Within HISS, Fr4OCl2 in I4/mmm (remark: doubtful) is found to have a hole mass (harmonic mean over directions) of 0.853 m_e. CdAg2SiS2Se2 in Fmm2 was studied in optPBE-vdW, where its hole mass (harmonic mean over directions) equals 0.696 m_e. Within r²SCAN, NaAg3ZrS4 in P-43m is found to have a hole mass (harmonic mean over directions) of 0.773 m_e, a shear modulus (Hill average) of 13.13 GPa, a Young's modulus (Hill average) of 34.98 GPa, an elastic constant C11 of 63.70 GPa, an elastic constant C12 of 20.33 GPa and an elastic constant C44 of 9.27 GPa. HfZrS3Se in C2/m was studied in MGGAC, where its hole mass (harmonic mean over directions) equals 0.818 m_e. Sb2Te2Se3 in C2/m was studied in SCAN+rVV10, where its hole mass (harmonic mean over directions) equals 0.497 m_e. Mg4Ra4SbP3H4 in P3m1 was studied in SOGGA, where its hole mass (harmonic mean over directions) equals 0.592 m_e and its energy of mixing from RaMgPH and RaMgSbH in the P3m1 structure equals 7.914 meV/atom. Within PBEsol, Li2RbF3 in Immm (remark: doubtful) is found to have a hole mass (harmonic mean over directions) of 2.205 m_e. Within PBEsol, SnIn2CdP4 in I-42m is found to have a hole mass (harmonic mean over directions) of 0.112 m_e, a shear modulus (Hill average) of 31.24 GPa, a Young's modulus (Hill average) of 80.90 GPa, an elastic constant C11 of 92.92 GPa, an elastic constant C12 of 52.18 GPa and an elastic constant C13 of 52.48 GPa.